First-principles data

Calculations on FeCoB2 (Amm2) (+1% uniaxial strain along [100]) with DFT-PBE yield a net magnetic moment μ of 0.19 μ_B/atom. Calculations on VLiI2F (C2/m) (on the lattice of VCuI2F) with DFT (LDA) yield a net magnetic moment μ of 0.00 μ_B/atom. With DFT-PBEsol, we obtain for Bi2CaMn (P4/nmm) (remark: not the ground state) a net magnetic moment μ of 0.94 μ_B/atom. Calculations on LiO4V2 spinel (initial structure: Imma) with DFT (r2SCAN) yield a net magnetic moment μ of 0.43 μ_B/atom.